Calculated properties

[HSE06] Ru₃FeP₄ (space group C2): energy of formation = -0.30 eV per atom
[r2SCAN+D3(BJ)] Sn₂HfSe₆ (space group P3̄1m): volume = 26.4 Å³ per atom
[PBEsol] Hg₄MgSTe₄ (space group I4̄m2): lowest optical phonon at the zone centre (negative if imaginary) = 13.92 cm⁻¹
[r2SCAN+rVV10] Mn₂As₂O₇ (110) (space group C2/m), 15.7 Å thin film (remark: not the ground state; doubtful: the result may have an error that comes from the set-up or the analysis): largest spin moment on one atom = 4.409 μB
[SOGGA] ilmenite-type TiZnO₃, point defect Si_Zn, site fraction 1/8: net spin moment of the cell = 2 μB, largest spin moment on one atom = 0.276 μB
[HSE06] AlB₂, (112̄0)-oriented film, thickness ~8 Å, Sc replacing the outermost Al atoms: computed band gap = 0.00 eV
[HSE06] AlPt₃Fe₂ (010) (space group Cmmm), 5.8 Å thin film: density of states within about 0.2 eV of the Fermi level = 0.283 states/eV per atom, spin polarisation near the Fermi level = -37.55 %, largest spin moment on one atom = 3.528 μB
[HSE06] CuZr₂Hf (space group P4/mmm), neutral point defect Zr_Cu, 32 atoms per supercell: density of states within about 0.4 eV of the Fermi level = 0.830 states/eV per atom
[SevenNet-l3i5 (machine-learned potential)] Co₂ZrHf₅ (space group Cm): bulk modulus = 118 GPa
[r2SCAN+D4] InMg₃ (space group P6₃/mmc): density of states within about 0.4 eV of the Fermi level = 0.397 states/eV per atom
[PBEsol] FeIrCaGe₂ (space group I4̄m2): energy of formation = -0.51 eV per atom
[vdW-DF2] InAl2P3 (space group R3), neutral P vacancy (site 3 of 4), 48-atom cell, from the pure elements (remark: doubtful: it includes the strain energy of another functional's geometry): defect formation energy = 3.32 eV
[LDA] CaP3 (space group C2/m), (110) surface, 10.6 Å film: density of states within about 0.2 eV of the Fermi level = 0.430 states/eV per atom
[HSE06] AlIn₃As₂Sb₂ (space group Fmm2): computed widest gap near the Fermi level = 0.509 eV, computed gap between filled and empty levels = 0.509 eV
[PBEsol] RbTlI2 (space group R3m), (11-20) surface, 7.4 Å film: ionization potential = 4.93 eV
[r2SCAN] BiGaCsH (space group P3m1), neutral point defect Hᵢ, 36 atoms per supercell: largest shift of a host atom = 1.213 Å